With r²SCAN+rVV10, we obtain for the (010) face of orthorhombic Ca₂MnO₄ (dicalcium manganate) (Pbam) (4.6 Å film) (remark: doubtful: it includes the strain energy of another functional's geometry) a γ_surf of 1.99 J/m².

Calculations on the (100) surface of Ba2LaRh (P4/nmm) (10.2 Å film) with vdW-DF-cx (remark: doubtful: it includes the strain energy of another functional's geometry) yield a γ_surf of 0.84 J/m².

With HSE06, we obtain for the (311) face of L12 NbRh₃ (5.8 Å film) (remark: doubtful: it includes the strain energy of another functional's geometry) a γ_surf of 2.92 J/m².

Calculations on the (110) face of orthorhombic GaAlNAs (P222₁) (10.7 Å film) with HSE06 (remark: doubtful: it includes the strain energy of another functional's geometry) yield a γ_surf of 0.30 J/m².

With PBEsol, we obtain for the (110) surface of Ba2ZnIn (Fm-3m) (5.8 Å film) a γ_surf of 0.48 J/m².

Calculations on the (101̄0) face of hexagonal CsSnBi (P6₃mc) (7.9 Å film) with PET-OMat-S (machine-learned potential) yield a γ_surf of 0.31 J/m².

Calculations on the (110) face of tetragonal Hf₅TaFe₄ (P4/mmm) (6.6 Å film) with PBEsol yield a γ_surf of 2.38 J/m².

Calculations on the (100) face of triclinic Pb₂AuI₇ (P1̄) (4.3 Å film) with r²SCAN+SOC (remark: doubtful: it includes the strain energy of another functional's geometry) yield a γ_surf of 0.08 J/m².